According to r2SCAN, AuSc4N3 (P63/mmc, hexagonal) has a calculated band gap with spin-orbit coupling of 0.00 eV.
At the r2SCAN+rVV10 level, TlCuUSe4 (P21/m, monoclinic) shows a calculated band gap with spin-orbit coupling of 0.00 eV.
At the r2SCAN+rVV10 level, Tl3PaU2Se6 (C2/m, monoclinic) shows a calculated band gap with spin-orbit coupling of 0.00 eV.
According to r2SCAN, Mn3IrGe (P213, cubic) has a calculated band gap with spin-orbit coupling of 0.00 eV.
According to r2SCAN+U, W3O6(P2O7) (P21/m) has a calculated band gap with spin-orbit coupling of 0.00 eV.
At the r2SCAN level, HfTiP2 (P63mc, hexagonal) shows a calculated band gap with spin-orbit coupling of 0.00 eV.
At the r2SCAN level, Sc3PtZn2 (P-3m1, trigonal) shows a calculated band gap with spin-orbit coupling of 0.00 eV.
At the r2SCAN+U level, Np2O5 (P2/c, monoclinic) shows a calculated band gap with spin-orbit coupling of 1.64 eV.